Calculated properties

Formula; System; Functional; Change in the cation's energy on relaxing from the neutral's geometry [eV]
gaseous GeMe4; name: tetramethylgermane; ωB97M-V//ωB97X-D3(BJ); -1.04
gaseous PHCl2; name: dichlorophosphine; ωB97M-V//ωB97X-D3(BJ); -0.56